First-principles data

* K<sub>2</sub>Ta<sub>3</sub>Se<sub>9</sub> in Amm2, orthorhombic: r2SCAN net spin moment 0.00 μ_B/atom
* AcCu<sub>3</sub>Mn<sub>4</sub>O<sub>12</sub> in Im-3, cubic: r2SCAN net spin moment 0.50 μ_B/atom